Calculations on gamma-nickel (alternating spin-up and spin-down (001) planes) with DFT-LDA (remark: doubtful: it includes the strain energy of another functional's geometry) yield a ΔE relative to the ferromagnetic (FM) start of 41.24 meV per Ni atom.